First-principles data

crystal; symmetry; system; functional; cell volume per atom [Å3/atom]
CsKRb2Mg4P4; I4mm; +2% biaxial strain in the (100) plane; r²SCAN+D3(BJ)-ATM; 27.4
cesium palladium telluride (Cs2PdTe2); Immm, no. 71; -; HSE06 hybrid DFT; 39.1
S2SeTeZn4; I-4, no. 82; -; rSCAN; 22.4
BeGe2MgP4; I-4, no. 82; -2.4% biaxial strain in the (001) plane; r2SCAN meta-GGA; 19.2